When Ba2Sc2O5 (P4/mmm) (external pressure of 3 GPa) is calculated with HSE06, the volumetric change is -2.473 %.
We ran LDA on SnNS3 (R-3) (remark: doubtful) and found that its D(E) averaged from about 0.2 eV below to about 0.2 eV above E_F is 0.246 states/eV per atom.
When Ni2AsI (R3m) is calculated with vdW-DF-cx, the D(E) averaged from about 0.2 eV below to about 0.2 eV above E_F is 1.119 states/eV per atom and the ⟨v_F⟩ is 2.506 10⁵ m/s.
When Sr4Bi2O (I4mm) is calculated with r2SCAN0, the calculated minimum direct band gap is 2.545 eV.
When SnSSe (Pccm) is calculated with LDA, the ΔH_f is -0.23 eV per atom.
When Y2Pt2In (P4/mbm) is calculated with rMS-RPBEl, the atomic volume is 22.0 A^3/atom.
When Mn4AuC2As (P-6m2) is calculated with PBEsol+SOC, the magnetic moment per atom is 1.07 μB per atom.
We ran PET-OMat-S (machine-learned potential) on TiNbPt3Al3 (Pmm2) and found that its ΔH_f is -0.66 eV per atom.
We ran PBEsol+SOC on Mg2Sc2Co (I4/mmm) (at 2 GPa) (remark: doubtful: the k-mesh, or the interpolation on it, may be too coarse) and found that its magnetic moment per atom is 0.11 μB per atom.
We ran SOGGA11 on MgYCu2 (P63/mmc) and found that its calculated bandgap energy is 0.00 eV.
When Ta5TiGa2C2 (Amm2) is calculated with GGA-PBEsol, the atomic volume is 14.3 A^3/atom.
We ran HISS on C14H24Sn2 (C2/m) (on the lattice of C14H24Ge2) and found that its calculated bandgap energy is 5.96 eV.
When C10H15N3O8 (P1) is calculated with vdW-DF2 (remark: doubtful), the m_e* is 5.12 m_0.
We ran r²SCAN on CuV3O8 (C2/m) ((010) plane strained biaxially by +1%) and found that its lattice constant a is 8.316 angstrom, its cell length b is 5.513 angstrom, its c-axis lattice parameter is 6.423 angstrom, its mass density is 3.892 g cm⁻³, its average nearest-neighbor distance ⟨d_NN⟩ is 1.734 angstrom and its min. Cu–1NN distance is 1.889 angstrom.
We ran revTPSS on InScGe2O7 (C2) (at the lattice parameters of YScGe2O7) and found that its calculated bandgap energy is 2.92 eV.
When Sr6CTeCl6 (P4/mmm) is calculated with r²SCAN, the ΔH_f is -1.99 eV per atom.